DFT results

Calculations on WCrSi4C6 (P3m1) (+2.4% biaxial strain in the (0001) plane) with SevenNet-l3i5 (machine-learned potential) yield an atomic volume of 11 Å³ per atom.